Simulation summary

monoclinic Cd4S2TeSe (space group Pm); PBEsol; ΔH_f: -0.53 eV per atom
orthorhombic Cu3RhCo2Al6 (space group Cmmm); vdW-DF2; ΔH_f: -0.47 eV per atom